DFT results

- amorphous In-Zn oxide (In:Zn = 2:1), In atom (bonded to 5 O; 2.74 Å from the defect) at an O vacancy (charge 0; the missing O was bonded to 3 In and 1 Zn; nearest metals Zn at 1.8 Å, In at 1.8 Å, In at 2.5 Å, In at 2.7 Å and Zn at 3.8 Å): DFT (r2SCAN) (remark: not checked against measurements; a learned potential made the glass; with the core hole its sign may differ) initial-state contribution to the In 1s binding energy shift from the average over In atoms in the defect-free film 0.54 eV, change in the atom's initial-state In 1s binding energy on introducing the defect 0.27 eV
- a-In–Ga–Zn–O with cation ratio In:Ga:Zn = 1:2:1, In atom (bonded to 4 O; 2.56 Å from the defect) at interstitial H (charge +1; as a hydroxyl; nearest metals Ga at 2.4 Å, Ga at 2.5 Å, In at 2.6 Å, Ga at 2.7 Å and In at 3.0 Å): DFT (r2SCAN) (remark: not checked against measurements; a learned potential made the glass; without the cell's charged background, about 0.2 eV higher per unit of positive charge; with the core hole its sign may differ) initial-state contribution to the In 1s binding energy shift from the average over In atoms in the defect-free film 0.03 eV, change in the atom's initial-state In 1s binding energy on introducing the defect 0.32 eV